First-principles data

* monoclinic BiS₂SeY (space group P2/m): HSE06+D3(BJ) average volume per atom 25.5 A^3/atom
* tetragonal Hf₂Ni₃Ru₃Zr₄ (space group I4/mmm): DFT-r2SCAN average volume per atom 16.8 A^3/atom
* Sc2Ni8AlIn (space group Immm): DFT-HSE06 average volume per atom 13.7 A^3/atom
* rhombohedral CdMgSTe (space group R3m), ε_biax = +2% in the (0001) plane: PET-OMAD-S (machine-learned potential) average volume per atom 29.0 A^3/atom